O3≡Si• dangling bond near the SiO₂/Si₀.₇₅Ge₀.₂₅(110) interface, with the Si₀.₇₅Ge₀.₂₅ pseudomorphically strained to Si, 4.3 Å into the amorphous SiO2 from interface 2, total charge 0, reaction: Si-H + HCl → Si-Cl + H2
functional: HSE06
remark: one path at one site in one model; an end point may not be fully relaxed; not checked against measurements
TS energy vs. isolated neutral passivated site + HCl(g): 2.30 eV
energy of the final state with respect to the neutral passivated site alone and a free HCl molecule: -0.24 eV
reaction energy from isolated reactants to isolated products: -0.40 eV